According to r2SCAN, La3 O14 Y1 Zr4 (R-3m) (remark: doubtful: the cell and its end members may not have kept one structure) has a mixing enthalpy with respect to Fd-3m La2Zr2O7 and Fd-3m Y2Zr2O7 of 2.322 meV/atom.